DFT results

Calculations on a germanium substitutional on silicon in 4H-SiC (space group #186) (4H polytype, hexagonal (h) Si site, neutral) with PBEsol (partly with r2SCAN force constants) + T-matrix (remark: not checked against measurements) yield a lowest resonant phonon-scattering frequency (sharp or broad, from the scattering phase shifts) of 6.4 THz. Calculations on a platinum interstitial defect in diamond cubic Si (neutral) with HSE06 (partly with r2SCAN force constants) + T-matrix (remark: not checked against measurements; from a small supercell, whose images affect the defect strongly; rough, as an atom is too loosely held to be harmonic) yield a lowest resonant phonon-scattering frequency (sharp or broad, from the scattering phase shifts) of 0.34 THz. With HSE06 (partly with r2SCAN force constants) + T-matrix, we obtain for Ni on Al's site in wurtzite AlN (space group P63mc) (charge -2, 1 unpaired electron) (remark: not checked against measurements; the defect's scattering is probably a little low; a charged defect's resonance can depend on the cell's size; leaves out scattering by the defect's spin or reorientation; rough, as an atom is too loosely held to be harmonic) a lowest resonant phonon-scattering frequency (sharp or broad, from the scattering phase shifts) of 1.3 THz.